tungsten diarsenide in C2/m | PBEsol | mean distance from the W site to its 11 nearest neighbours 2.788 Å